formula; symmetry; theory; result
rhombohedral Li4B3N3Se2; R32, rhombohedral; PBEsol, Reuss's bound at 300 K; bulk modulus in the Reuss approximation at room temperature calculated with the PBEsol functional 16 GPa
T′-Nd2CuO4; -; DFT-PBE; bulk modulus K 134 GPa
hexagonal KPbBi; P6_3mc, hexagonal; r2SCAN+rVV10; "modulus of elasticity in shear 11 GPa; Young's modulus of elasticity 29 GPa"
orthorhombic LaEu2Pd4As4; Pmmm, orthorhombic; the free ion's multiplets; free-ion μ_eff of the f ion at room temperature 7.9 Bohr magnetons